Simulation summary

## hexagonal BaBF10P [P-62m, no. 189]
r2SCAN meta-GGA results
refractive index for light polarized perpendicular to the c axis: 1.358
refractive index nc (E ∥ c): 1.361

## orthorhombic magnesium tungsten nitride (Mg3WN4) [Pmn2_1, no. 31]
r2SCAN meta-GGA results
refractive index na (E ∥ a): 2.137
index of refraction for b-polarized light: 2.098
refractive index nc (E ∥ c): 2.175

## tetragonal silver bismuth chromium oxide (AgBiCr2O8) [I-4, no. 82]
r2SCAN meta-GGA results
refractive index for light polarized perpendicular to the c axis: 2.668
refractive index nc (E ∥ c): 2.488

## tetragonal Cd4Te2SeS [I-42m, no. 121]
r²SCAN and r²SCAN+rVV10 results
refractive index for light polarized perpendicular to the c axis: 2.627
refractive index nc (E ∥ c): 2.622

## monoclinic Ag2BaGeSe2S2 [C2, no. 5]
r2SCAN meta-GGA results
n for E ∥ (θ = 50° from z, φ = 0° from x): 2.434
index of refraction for b-polarized light: 2.583
refractive index nc (E ∥ c): 2.658

## CsNa2Be6(BO3)5 [C2]
r2SCAN meta-GGA results
n for E ∥ (θ = 65° from z, φ = 180° from x): 1.536
index of refraction for b-polarized light: 1.543
n for E ∥ (θ = 25° from z, φ = 0° from x): 1.582

## monoclinic indium niobium oxide (InNb3O9) [P2_1, no. 4]
r2SCAN meta-GGA results
index of refraction for b-polarized light: 2.294
n for E ∥ (θ = 64° from z, φ = 0° from x): 2.337
n for E ∥ (θ = 26° from z, φ = 180° from x): 2.346

## trigonal lithium magnesium aluminum hydride (LiMgAlH6) [P321, no. 150]
r2SCAN meta-GGA results
refractive index for light polarized perpendicular to the c axis: 1.947
refractive index nc (E ∥ c): 1.913

## rhombohedral Bi2Te2S [R3m, no. 160]
r²SCAN and r²SCAN+rVV10 results
refractive index for light polarized perpendicular to the c axis: 4.758
refractive index nc (E ∥ c): 3.703

## orthorhombic mercury beryllium telluride (HgBeTe2) [Pna2_1, no. 33]
r2SCAN meta-GGA results
refractive index na (E ∥ a): 2.941
index of refraction for b-polarized light: 3.084
refractive index nc (E ∥ c): 3.068

## CaH4C4O6 [C2221]
r2SCAN meta-GGA results
refractive index na (E ∥ a): 1.708
index of refraction for b-polarized light: 1.678
refractive index nc (E ∥ c): 1.549

## tetragonal gallium sesquitelluride [I4_1md, no. 109]
r²SCAN and r²SCAN+rVV10 results
refractive index for light polarized perpendicular to the c axis: 2.727
refractive index nc (E ∥ c): 2.612

## tetragonal ZnBa2Se2F2 [P-4m2, no. 115]
r2SCAN meta-GGA results
refractive index for light polarized perpendicular to the c axis: 2.210
refractive index nc (E ∥ c): 1.985

## orthorhombic Ba5Si2N6 [P2_12_12_1, no. 19]
r2SCAN meta-GGA results
refractive index na (E ∥ a): 2.442
index of refraction for b-polarized light: 2.379
refractive index nc (E ∥ c): 2.502

## orthorhombic titanium tin oxide (Ti2Sn3O10) [Cmm2, no. 35]
r2SCAN meta-GGA results
refractive index na (E ∥ a): 2.227
index of refraction for b-polarized light: 2.170
refractive index nc (E ∥ c): 2.331

## monoclinic barium gallium hydride (BaGaH5) [P2_1, no. 4]
r2SCAN meta-GGA results
n for E ∥ (θ = 1° from z, φ = 180° from x): 1.917
index of refraction for b-polarized light: 1.928
n for E ∥ (θ = 89° from z, φ = 0° from x): 1.930